Relaxed structures from a DFT study of P on Si's site next to Si on Hf's site in HfSiO4 (I41/amd)

They can include metastable forms, forms that only their symmetry keeps from distorting, and reference structures, such as a clean host or a free molecule. Many lattices were held, and may come from another functional. Learned potentials proposed many of the starting structures, and made any amorphous part.

A supercell with the defect (15 Hf, 64 O, 1 P and 16 Si atoms, charge +1), relaxed in r2SCAN:
96
Lattice="-6.5812 -6.5812 -5.9708 -6.5812 6.5812 5.9708 -6.5812 6.5812 -5.9708" pbc="T T T"
O -13.163 0.571 -10.831
Si -13.163 1.644 -9.605
O -14.377 1.633 -8.569
O -11.949 1.633 -8.569
Hf -9.863 1.642 -8.217
O -9.853 -2.87 -7.804
O -9.854 -0.436 -7.803
O -16.445 3.725 -7.799
O -9.881 3.725 -7.799
O -13.163 3.724 -7.101
Si -9.858 -1.654 -6.722
Hf -13.163 1.634 -6.699
Si -16.454 4.945 -6.719
Si -9.872 4.945 -6.719
O -11.08 1.639 -6.287
O -8.645 1.636 -6.335
O -11.078 -1.652 -5.643
O -8.641 -1.667 -5.639
O -17.662 4.929 -5.639
O -15.234 4.948 -5.632
O -11.091 4.948 -5.633
O -8.663 4.929 -5.639
Hf -6.582 4.981 -5.28
Hf -6.582 -1.554 -5.167
Si -9.844 1.642 -5.239
Hf -13.163 4.931 -5.19
O -13.163 0.447 -4.783
O -6.582 0.475 -4.811
O -13.162 2.794 -4.791
O -6.582 2.89 -4.822
O -13.162 6.994 -4.824
O -6.581 -3.683 -4.711
O -9.805 0.423 -4.167
O -9.807 2.86 -4.166
O -16.555 7.019 -4.174
O -9.77 7.019 -4.174
P -13.163 1.62 -3.753
Hf -9.879 -1.649 -3.733
Si -6.582 1.696 -3.726
Hf -16.464 4.936 -3.737
Hf -9.862 4.937 -3.737
Si -13.163 8.204 -3.747
O -7.793 -1.618 -3.292
O -5.37 -1.618 -3.292
O -14.369 4.821 -3.286
O -11.956 4.821 -3.286
O -7.791 4.989 -3.321
O -5.372 4.988 -3.321
O -14.405 1.632 -2.901
O -11.921 1.632 -2.9
O -14.378 8.2 -2.677
O -11.947 8.2 -2.677
O -7.792 1.658 -2.631
O -5.372 1.659 -2.631
Hf -9.893 1.647 -2.301
Hf -3.27 1.646 -2.301
Si -6.582 -1.635 -2.208
Si -13.163 4.748 -2.187
Si -6.582 4.949 -2.239
Hf -9.881 8.224 -2.246
O -9.912 -0.418 -1.827
O -3.251 -0.418 -1.827
O -9.89 3.712 -1.834
O -9.891 6.145 -1.832
O -6.583 3.717 -1.171
O -13.163 10.295 -1.182
O -6.582 -0.419 -1.138
O -13.163 3.475 -1.096
O -13.163 6.003 -1.139
O -6.582 6.143 -1.126
Si -9.887 4.927 -0.751
Hf -13.163 8.23 -0.775
Hf -6.581 1.642 -0.749
O -8.834 1.642 -0.369
O -4.329 1.641 -0.369
O -11.1 8.217 -0.364
O -11.385 1.724 -0.31
O -1.778 1.725 -0.311
O -8.664 8.221 -0.316
Si -13.163 1.939 -0.186
O -11.104 4.913 0.331
O -8.668 4.93 0.328
Si -10.05 1.655 0.715
Si -3.113 1.655 0.715
Si -9.901 8.223 0.732
Hf -6.582 4.9 0.754
O -6.581 2.824 1.125
O -9.963 2.856 1.814
O -3.2 2.856 1.813
O -9.94 7.004 1.804
O -9.938 9.441 1.805
Hf -9.866 4.932 2.238
O -7.787 4.932 2.639
O -5.376 4.933 2.639
Si -6.582 4.983 3.749
O -6.582 6.165 4.845

A supercell with the defect (15 Hf, 64 O, 1 P and 16 Si atoms, charge +1), relaxed in HSE06:
96
Lattice="-6.5812 -6.5812 -5.9708 -6.5812 6.5812 5.9708 -6.5812 6.5812 -5.9708" pbc="T T T"
O -13.163 0.584 -10.835
Si -13.163 1.644 -9.6
O -14.375 1.63 -8.564
O -11.951 1.63 -8.563
Hf -9.863 1.642 -8.216
O -9.852 -2.866 -7.808
O -9.852 -0.439 -7.805
O -16.445 3.728 -7.8
O -9.881 3.729 -7.801
O -13.163 3.728 -7.098
Si -9.856 -1.654 -6.723
Hf -13.163 1.633 -6.698
Si -16.454 4.946 -6.72
Si -9.872 4.946 -6.72
O -11.077 1.64 -6.29
O -8.647 1.634 -6.337
O -11.073 -1.654 -5.642
O -8.642 -1.665 -5.636
O -17.66 4.926 -5.637
O -15.238 4.95 -5.63
O -11.088 4.949 -5.63
O -8.666 4.926 -5.637
Hf -6.582 4.978 -5.29
Hf -6.582 -1.544 -5.163
Si -9.844 1.641 -5.24
Hf -13.163 4.932 -5.189
O -13.163 0.447 -4.785
O -6.582 0.479 -4.81
O -13.163 2.79 -4.794
O -6.581 2.887 -4.823
O -13.163 6.995 -4.828
O -6.582 -3.673 -4.693
O -9.806 0.426 -4.165
O -9.805 2.856 -4.164
O -16.56 7.023 -4.173
O -9.767 7.023 -4.173
P -13.163 1.619 -3.755
Hf -9.879 -1.65 -3.732
Si -6.581 1.699 -3.725
Hf -16.467 4.937 -3.737
Hf -9.859 4.937 -3.737
Si -13.163 8.201 -3.748
O -7.791 -1.612 -3.292
O -5.373 -1.612 -3.292
O -14.366 4.822 -3.286
O -11.96 4.822 -3.286
O -7.789 4.988 -3.323
O -5.374 4.988 -3.323
O -14.404 1.632 -2.903
O -11.921 1.631 -2.904
O -14.377 8.196 -2.678
O -11.95 8.196 -2.678
O -7.788 1.659 -2.628
O -5.375 1.659 -2.628
Hf -9.893 1.648 -2.306
Hf -3.27 1.648 -2.306
Si -6.582 -1.633 -2.207
Si -13.163 4.75 -2.186
Si -6.581 4.949 -2.241
Hf -9.882 8.223 -2.245
O -9.916 -0.42 -1.83
O -3.248 -0.419 -1.83
O -9.893 3.715 -1.837
O -9.892 6.142 -1.835
O -6.581 3.718 -1.171
O -13.164 10.273 -1.187
O -6.582 -0.419 -1.135
O -13.163 3.486 -1.084
O -13.163 6 -1.135
O -6.581 6.139 -1.124
Hf -6.581 1.641 -0.752
Si -9.888 4.927 -0.752
Hf -13.163 8.227 -0.775
O -8.851 1.642 -0.374
O -4.312 1.643 -0.374
O -11.097 8.215 -0.366
O -11.399 1.736 -0.299
O -1.764 1.737 -0.299
O -8.668 8.221 -0.319
Si -13.163 1.967 -0.164
O -11.102 4.916 0.335
O -8.671 4.927 0.328
Si -10.06 1.659 0.717
Si -3.104 1.659 0.717
Si -9.901 8.222 0.731
Hf -6.582 4.895 0.751
O -6.582 2.817 1.118
O -9.966 2.854 1.818
O -3.198 2.855 1.818
O -9.938 7.007 1.806
O -9.939 9.437 1.807
Hf -9.866 4.931 2.238
O -7.785 4.918 2.631
O -5.379 4.918 2.631
Si -6.582 4.958 3.744
O -6.583 6.126 4.845

A supercell with the defect (15 Hf, 64 O, 1 P and 16 Si atoms, charge +1), relaxed in PBEsol:
96
Lattice="-6.5812 -6.5812 -5.9708 -6.5812 6.5812 5.9708 -6.5812 6.5812 -5.9708" pbc="T T T"
O -13.163 0.537 -10.823
Si -13.163 1.645 -9.614
O -14.38 1.637 -8.566
O -11.947 1.637 -8.565
Hf -9.865 1.644 -8.217
O -9.859 -2.872 -7.813
O -9.857 -0.434 -7.81
O -16.45 3.724 -7.808
O -9.876 3.724 -7.808
O -13.163 3.723 -7.09
Si -9.862 -1.655 -6.721
Hf -13.163 1.639 -6.705
Si -16.454 4.946 -6.719
Si -9.872 4.946 -6.719
O -11.082 1.642 -6.299
O -8.642 1.64 -6.344
O -11.083 -1.651 -5.629
O -8.642 -1.674 -5.63
O -17.668 4.943 -5.63
O -15.234 4.945 -5.622
O -11.093 4.945 -5.622
O -8.658 4.943 -5.63
Hf -6.582 4.972 -5.255
Hf -6.582 -1.588 -5.182
Si -9.844 1.643 -5.239
Hf -13.163 4.937 -5.19
O -6.582 -3.715 -4.758
O -13.163 0.454 -4.799
O -6.582 0.46 -4.831
O -13.164 2.806 -4.803
O -6.582 2.882 -4.837
O -13.164 7.001 -4.828
O -9.802 0.42 -4.159
O -9.804 2.864 -4.158
O -16.541 7.017 -4.16
O -9.786 7.017 -4.16
P -13.163 1.63 -3.757
Hf -9.877 -1.649 -3.732
Si -6.582 1.679 -3.732
Hf -16.459 4.937 -3.735
Hf -9.867 4.937 -3.735
Si -13.164 8.215 -3.742
O -7.794 -1.632 -3.307
O -5.369 -1.632 -3.307
O -14.372 4.824 -3.298
O -11.954 4.824 -3.299
O -7.792 4.977 -3.329
O -5.371 4.977 -3.329
O -14.411 1.636 -2.895
O -11.915 1.636 -2.896
O -14.378 8.215 -2.66
O -11.949 8.215 -2.66
O -7.793 1.653 -2.626
O -5.37 1.653 -2.626
Hf -9.89 1.646 -2.298
Hf -3.274 1.646 -2.298
Si -6.582 -1.638 -2.212
Si -13.163 4.737 -2.188
Si -6.582 4.944 -2.234
Hf -9.881 8.225 -2.246
O -9.901 -0.415 -1.837
O -3.263 -0.415 -1.837
O -9.887 3.709 -1.842
O -9.888 6.147 -1.839
O -6.581 3.714 -1.155
O -13.163 10.355 -1.159
O -6.582 -0.419 -1.13
O -13.163 3.457 -1.101
O -13.163 6 -1.134
O -6.582 6.146 -1.118
Hf -13.163 8.239 -0.775
Hf -6.582 1.644 -0.746
Si -9.883 4.926 -0.75
O -8.811 1.643 -0.375
O -4.353 1.643 -0.375
O -11.104 8.221 -0.373
O -11.358 1.693 -0.336
O -1.806 1.694 -0.336
O -8.663 8.224 -0.329
Si -13.163 1.832 -0.237
O -11.103 4.907 0.34
O -8.662 4.93 0.341
Si -10.036 1.651 0.714
Si -3.128 1.651 0.714
Si -9.902 8.224 0.731
Hf -6.582 4.91 0.762
O -6.582 2.84 1.126
O -9.955 2.857 1.821
O -3.21 2.857 1.821
O -9.943 7.002 1.811
O -9.942 9.445 1.813
Hf -9.868 4.932 2.239
O -7.79 4.973 2.642
O -5.374 4.973 2.643
Si -6.582 5.048 3.762
O -6.582 6.262 4.862

A supercell with the defect (15 Hf, 64 O, 1 P and 16 Si atoms, charge +1), relaxed in RPBE:
96
Lattice="-6.5812 -6.5812 -5.9708 -6.5812 6.5812 5.9708 -6.5812 6.5812 -5.9708" pbc="T T T"
O -13.163 0.484 -10.785
Si -13.164 1.646 -9.629
O -14.383 1.645 -8.584
O -11.945 1.645 -8.584
Hf -9.866 1.646 -8.218
O -9.862 -2.877 -7.8
O -9.863 -0.43 -7.798
O -16.463 3.722 -7.798
O -9.864 3.722 -7.798
O -13.163 3.722 -7.101
Si -9.869 -1.656 -6.718
Hf -13.163 1.646 -6.713
Si -16.457 4.948 -6.718
Si -9.869 4.948 -6.718
O -11.084 1.646 -6.293
O -8.637 1.646 -6.335
O -11.092 -1.651 -5.633
O -8.646 -1.676 -5.642
O -15.234 4.942 -5.633
O -11.093 4.942 -5.633
O -17.68 4.966 -5.643
O -8.647 4.966 -5.642
Hf -6.582 -1.643 -5.212
Si -9.844 1.646 -5.24
Hf -13.163 4.947 -5.194
Hf -6.582 4.94 -5.216
O -6.582 -3.768 -4.81
O -6.582 0.432 -4.831
O -13.163 0.467 -4.8
O -13.164 2.824 -4.8
O -6.582 2.863 -4.831
O -13.163 7.01 -4.818
O -9.8 0.419 -4.171
O -9.8 2.872 -4.17
O -16.53 7.014 -4.165
O -9.798 7.014 -4.166
P -13.163 1.645 -3.76
Hf -9.874 -1.647 -3.732
Si -6.582 1.648 -3.737
Hf -16.452 4.939 -3.732
Hf -9.874 4.939 -3.732
Si -13.164 8.227 -3.738
O -7.796 -1.658 -3.308
O -5.368 -1.658 -3.308
O -14.375 4.835 -3.295
O -11.952 4.835 -3.295
O -7.796 4.953 -3.31
O -5.368 4.954 -3.31
O -14.413 1.645 -2.9
O -11.913 1.646 -2.9
O -14.379 8.227 -2.662
O -11.948 8.227 -2.662
O -7.796 1.646 -2.639
O -5.369 1.646 -2.639
Hf -9.887 1.646 -2.294
Hf -3.277 1.646 -2.294
Si -6.582 -1.643 -2.221
Si -13.163 4.727 -2.189
Si -6.582 4.936 -2.223
Hf -9.88 8.227 -2.248
O -9.884 -0.412 -1.828
O -3.28 -0.412 -1.828
O -9.883 3.704 -1.829
O -9.882 6.151 -1.827
O -6.582 3.709 -1.152
O -13.164 6.008 -1.151
O -13.163 10.443 -1.153
O -6.582 -0.416 -1.15
O -13.163 3.447 -1.126
O -6.582 6.151 -1.13
Hf -13.163 8.228 -0.777
Hf -6.582 1.646 -0.745
Si -9.876 4.925 -0.748
O -8.791 1.646 -0.361
O -4.373 1.646 -0.362
O -11.109 8.227 -0.365
O -11.342 1.648 -0.338
O -1.823 1.648 -0.338
Si -13.163 1.654 -0.282
O -8.661 8.227 -0.322
O -11.1 4.906 0.328
O -8.653 4.931 0.338
Si -10.027 1.646 0.711
Si -3.137 1.646 0.711
Si -9.902 8.227 0.73
Hf -6.582 4.925 0.776
O -6.582 2.862 1.152
O -9.949 2.859 1.806
O -3.216 2.859 1.806
O -9.946 7.001 1.8
O -9.946 9.453 1.8
Hf -9.871 4.934 2.239
O -7.793 5.036 2.674
O -5.37 5.035 2.674
Si -6.582 5.143 3.781
O -6.581 6.42 4.844
